Calculations on an antiparallel bilayer of GaSe-type AlS on GaS sliding from AbbA BaaB to AbbA CbbC stacking (stacking sequence read from the bottom up, capital letters denote anions, lattice-matched by strain) with LDA (remark: not checked against measurements) yield a peak interlayer shear stress (out of AbbA BaaB stacking) of 289 MPa.

With r²SCAN+rVV10, we obtain for a parallel MoSi2N4 bilayer with the top layer sliding from AbBcBbA BcCaCcB to AbBcBbA CaAbAaC stacking (in-plane lattice strained +2% along both axes, site letters run upward, cations lowercase and anions uppercase) (remark: not checked against measurements) a theoretical shear strength for interlayer slip of 569 MPa, a 2D elastic stiffness constant C11 of the monolayer of 508.8 N/m and a 2D elastic stiffness constant C12 of the monolayer of 127.8 N/m.